Calculated properties

Within r²SCAN, an O atom (neighbours Ga at 1.85 Å (which has 4 O), In at 2.19 Å (5 O), In at 2.20 Å (6 O), In at 2.39 Å (6 O); 2.52 Å from the defect) at an O vacancy (charge +2; the missing O was bonded to 3 In; nearest metals In at 1.8 Å, In at 2.1 Å, In at 2.5 Å, In at 3.3 Å and Ga at 3.3 Å) in amorphous In-Ga oxide (In:Ga = 2:1) (remark: not checked against measurements; a learned potential made the glass; includes a lasting rearrangement of the glass; without the cell's charged background, about 0.2 eV higher per unit of positive charge; with the core hole its sign may differ) is found to have an initial-state chemical shift of the O 1s binding energy from its mean in the defect-free film of 0.55 eV and an initial-state chemical shift of the O 1s XPS binding energy from the same atom's defect-free value of 0.67 eV. Within ωB97M-V//ωB97X-D3(BJ), the gas-phase ligand exchange RuHCl3 + BH3 → RuH2Cl2 + BH2Cl (remark: not checked against measurements; a ground state's spin is unsure) is found to have a 298 K reaction enthalpy of -99.0 kJ/mol, a ΔG_rxn (100 °C, 1 bar) of -109.4 kJ/mol, a ΔG_rxn (200 °C, 1 bar) of -112.4 kJ/mol, a ΔG_rxn (300 °C, 1 bar) of -115.4 kJ/mol and a ΔG_rxn (400 °C, 1 bar) of -118.5 kJ/mol. Within r²SCAN, palladium diffusing by the vacancy mechanism in TaTiN₂ in I4₁/amd (alloy with ordered site occupancy, diffusing atom at a N lattice site, forming a pair with a missing N atom) is found to have a palladium Bader net charge in the minimum-energy state of -1.15 e, a μ(Pd) in the lowest-energy state of 0 Bohr magnetons, a relaxation volume in the lowest-energy state of 11.3 Å^3, a d_min(Pd-Ti) in the lowest-energy configuration of 2.32 angstrom, a d_min(Pd-Ta) in the lowest-energy configuration of 2.47 angstrom and a d_min(Pd-N) in the lowest-energy configuration of 2.91 angstrom. MoO₂Br₂(a) → MoOBr₂(a) + O(a) on the Mo(321) surface with a preadsorbed boron density of 16.2 atoms/nm² (simulation cell of 1.11 nm² in the surface plane) was studied in rev-vdW-DF2 (remark: the barrier may be too high, as the path starts above the reactants' lowest state; the surface itself rearranges; the layer rearranges into a higher form than its reference, and a lower one may exist; the search may have missed a lower arrangement of the layer; a lower path, on which other bonds change too, may exist; further bonds break past the saddle), where its molybdenum-oxygen distance in the activated complex (bond being broken) equals 2.71 angstrom, its absolute value of the transition-state imaginary frequency, frozen slab equals 168 1/cm, its net Bader charge of the adsorbate at the transition state equals -2.83 e and its zero-point vibrational energy correction to the forward reaction barrier equals -0.04 eV. Within RPBE ΔSCF on r²SCAN+rVV10 geometries, a Cl atom (bonded to Ti of the surface; one of 2 alike) of reacted WCl6 (split into Cl4W (on N and Ti) and 2 × Cl (on Ti)) on bare TiN(100) surface (areal coverage of 0.86 per square nanometer) (remark: its lab check passed, but had no case like this; other products may be lower) is found to have a BE(Cl 2p3/2) relative to the Fermi edge with single-line experimental calibration of 197.82 eV. The reaction OH* + AcOH → OAc* + H2O (surface group's replacement) on amorphous InGaZnO₄ with a surface OH density of 6.9 nm⁻² (periodic cell with a 1.16 nm² cross section) was studied in rev-vdW-DF2//r²SCAN+rVV10 (remark: not checked against measurements; one patch of a glass that a learned potential made), where its initial-state adsorption energy ΔE_ads (negative if energetically favourable) equals -1.18 eV, its ΔE_rxn (separated reactants → separated products) equals -0.52 eV, its energy of reaction ΔE_r at the most favourable site studied (reactants and products both separated) equals -0.54 eV, its reaction energy ΔE from non-interacting reactants to adsorbed products, desorption not included equals -1.17 eV and its desorption energy of the gas-phase product equals 0.66 eV. Chromium on the aluminum site in ordered Ga₀.₂₅Al₀.₇₅P in P4̄3m (ordered phase of the alloy) was studied in r²SCAN with HSE06 band edges (remark: this method missed its lab check on levels), where its zero-phonon line for electron capture in charge state +1 equals 1.54 eV, its Franck–Condon shift for electron capture at charge +1 equals 0.25 eV, its mean energy of the phonons coupled to electron capture by a center of charge +1 equals 37 meV, its lower limit of the Huang-Rhys parameter for electron capture at q = +1 equals 6.7, its classical activation energy for non-radiative electron capture by a centre of charge +1 equals 1.65 eV and its free-to-bound emission linewidth at room temperature (electron capture in charge state +1) equals 0.29 eV. The etch step (*O)SiF3 + H2O(g) → *OH + SiF3(OH)(g) (H2O breaking the last Si-O back bond; once the site has reacted with 2 HF) on amorphous SiO₂ with 1.4 × 10¹⁴ free OH groups/cm² (reaction site: Si, initial bonds to F: 1.56, 1.57 and 1.58 Å, to O: 1.59 Å, bond broken: 1.59 Å, cell area: 1.45 nm²) was studied in HSE06-D3(BJ)//r²SCAN+rVV10 (remark: one patch of a glass that a learned potential made; one site of one small amorphous model; the surface is metastable, as it has a lower form), where its calculated thin-slab energy gap before the reaction step, taking surface states into account equals 7.06 eV, its highest occupied orbital energy of the initial slab on the absolute vacuum scale equals -9.25 eV, its energy of the lowest unoccupied state of the initial slab, referenced to vacuum equals -2.19 eV, its calculated HOMO–LUMO gap of the thin slab at the transition state, including surface states equals 6.98 eV, its calculated HOMO–LUMO gap of the thin slab after the step (including surface states, any gaseous product removed) equals 7.03 eV and its highest occupied eigenvalue of the reacted slab, referenced to the vacuum level, with no gas-phase products present equals -8.67 eV. Within GGA-PBEsol, ScN in Fm3̄m (pure shear stress on the (110) plane in the [11̄0] direction) (remark: the same calculation in r2SCAN missed its lab check; in r2SCAN an instability sets in before the peak) is found to have a τ_ideal (true shear stress, first peak) of 23.8 GPa. Within r²SCAN+rVV10, the reaction I* + H* → HI(g) (recombinative desorption) at the two atoms of one dimer (Ge-I and Ge-H) on Cl-terminated Ge(001)-(2×1) except at the reaction site (2.56 nm² slab cell) (remark: the saddle covers only part of the step) is found to have a d(I–H) at the TS (bond formed) of 1.68 angstrom, a d(Ge–H) at the TS (bond cleaved) of 2.49 angstrom, a d(Ge–I) at the TS (bond cleaved) of 2.80 angstrom and a lower bound on the imaginary frequency of the transition state of 85 1/cm. ferroelectric t-PbZr₀.₅Ti₀.₅O₃(001) (space group P4mm) between O-terminated IrO₂(101) electrodes in short circuit (11 cation planes thick, ending in (Zr,Ti)O2, ordered alloy, rutile IrO2 strained to fit the film, abrupt single-domain model, at the interface that the polarization points toward) was studied in r²SCAN+rVV10 (remark: not checked against measurements; the electrode is strained by up to 5.9%; an electrode reconstructed; the film reconstructed here), where its number of contacts per unit area between film Ti and electrode O atoms equals 3.1 per nm², its minimum distance between Ti in the film and O in the electrode equals 1.78 angstrom, its average Ti–O contact length (Ti in the film, O in the electrode) equals 1.82 angstrom, its number of contacts per unit area between film Zr and electrode O atoms equals 5.2 per nm², its minimum distance between Zr in the film and O in the electrode equals 1.98 angstrom and its average Zr–O contact length (Zr in the film, O in the electrode) equals 2.18 angstrom. Within r²SCAN-D4//ωB97X-D3(BJ), the gas-phase protolysis Ir(EtCp)(CO)2 + CH3OH → Ir(CH3O)(CO)2 + EtCpH (EtCpH: 1-ethylcyclopentadiene) (remark: the same calculation in ωB97M-V missed its lab check on transition metals' reaction enthalpies) is found to have a 298 K reaction enthalpy of 135.6 kJ/mol. HOCl + GeH(OH)₂(GeH₃) → HCl + GeH(OH)₂(OGeH₃) (in water) (non-ionized species at 1 mol·L⁻¹ in pure water, solvent not modeled explicitly) was studied in DLPNO-CCSD(T)/CBS//B3LYP-D4 plus ωB97M-V/SMD solvation (remark: checked against only a few measurements), where its reaction Gibbs energy Δ_rG at 25 °C equals -290.8 kJ/mol. Within r²SCAN on HSE06 geometries, the complex formed by gallium on the indium site and gallium on the indium site in c-In₂O₃ (charge +1, spin 1/2, on the In site with 6 O at a mean 2.18 Å and the In site with 6 O at a mean 2.19 Å, about C1 symmetry, nucleus: Ga with 5 O at 1.90 to 2.06 Å, part of the defect, 2.75 Å from the atom with the most spin) is found to have a spin density integrated over the atom's Voronoi cell of -0.006 electrons. interstitial H near the interface of SiO2 on Ge(001) (1.0 Å into the amorphous SiO2 from interface 2, bonded to 1 O at charge +1, bonded to 1 Ge at charge -1, Fermi level at the VBM of Ge, against H2 molecules) was studied in HSE06 (remark: one site in one model; its rebonding leaves an atom further out short of a bond; its depth differs with its charge; not checked against measurements), where its formation energy, charge state -1 equals 1.42 eV. Cu interstitial at a threading edge dislocation in GaN in P6₃mc (Burgers vector 1/3⟨11-20⟩, line along [0001], glide plane (1-100), core structure: 8 ring, one defect per 10.4 Å of line) was studied in r²SCAN (remark: this method missed its lab check in Si; the clean core has a lower form, which was corrected for; the core shifts or is rebuilt, so it depends on the defects' spacing), where its dislocation binding energy for a Fermi level 0.5 eV above the valence band maximum, positive if attractive equals 4.37 eV and its dislocation binding energy for a Fermi level 2.03 eV above the valence band maximum, positive if attractive equals 5.50 eV.